Calculated properties

| compound | space group | case | method | specific surface energy [J/m^2] |
|---|---|---|---|---|
| FeCo3Pd2 | P-3m1 | (10-10) surface, 4.5 Å film | EAM (force field) | 1.84 |
| Ti6CoCu5 | C2/m | (001) surface, 6.3 Å film | EAM (force field) | 1.58 |
| Y3NiGa3Sn2(10-10) surface | No. 189 | d_slab = 12.4 Å | SevenNet-0 (machine-learned potential) | 0.81 |
| RhCu5(101) surface | No. 123 | d_slab = 10.0 Å | PET-MAD-S 1.6 (machine-learned potential) | 1.86 |